Calculated properties

crystal, symmetry, theory, remark, result
rutile IrO₂(110)/defect chalcopyrite ZnIn₂Te₄(100) stack, -, r2SCAN+rVV10 with HSE06 band edges, this method failed a lab check: a barrier's change between two metals on one substrate, electron barrier 0.856 eV; hole barrier 0.590 eV
LaVN3, P1, r2SCAN meta-GGA, -, energy given off on taking up solid Cu 0.00 eV per Cu atom; mass that the first step takes up as Cu 0.0 %
rhombohedral BaNiF₆(11-20) covered by zircon-type ZrSiO₄(100), -, r2SCAN+rVV10, -, work of separation 0.446 J/m²; shortest distance across 2.22 Å; interface dipole 0.0864 eV
cubic Y₂O₃(110) covered by anti-ThCr2Si2-type Gd₂BiO₂(101), -, r2SCAN+rVV10, this method failed a lab check: work of separation, work of separation 1.72 J/m²